Computed values

monoclinic Ta$_3$Nb$_4$P$_7$ in C2/m
functional: PBEsol
mean distance from the P site to its 6 nearest neighbours: 2.549 Å